First-principles data

* HfSe$_2$, 2D sheet, -0.5% biaxial strain in its plane: GGA-PBE electron affinity 5.55 eV
* TeMoO$_6$, 2D sheet: rVV10 (remark: doubtful) electron affinity 8.08 eV
* Bi$_2$OSe$_2$, 2D sheet: GGA-PBEsol electron affinity 4.26 eV
* AlI$_3$, 2D sheet, +1% biaxial strain in its plane: r2SCAN+D3(BJ) electron affinity 3.64 eV
* GeSe, 2D sheet: GGA-PBEsol electron affinity 3.42 eV
* BiSbTe3, sheet, -0.75% uniaxial strain in its plane, at right angles to a shortest lattice vector: HSE06@PBE electron affinity 4.02 eV
* InBr, sheet: HSE06@PBE electron affinity 2.41 eV
* HfSnS4, sheet, on the lattice of TiSnS4: HSE electron affinity 5.98 eV
* MoS$_2$, 2D sheet, +1.2% biaxial strain in its plane: GGA-PBE electron affinity 4.47 eV
* InSe, sheet, +1.5% biaxial strain in its plane: PW91 electron affinity 4.50 eV
* PbTiCl$_3$I$_3$, 2D sheet, -1.6% biaxial strain in its plane: HSEsol electron affinity 4.78 eV
* BiCl3, sheet, on the lattice of YCl3: WC electron affinity 4.22 eV
* TlGaS$_2$, 2D sheet, +2% biaxial strain in its plane: LDA (remark: doubtful) electron affinity 5.66 eV
* GeBiSbS$_4$, 2D sheet, +0.8% biaxial strain in its plane: LAK (remark: doubtful) electron affinity 5.77 eV
* AlOCl, sheet: AM05 electron affinity 1.53 eV
* WMoS$_2$Te$_2$, 2D sheet: vdW-DF-cx (remark: doubtful) electron affinity 3.28 eV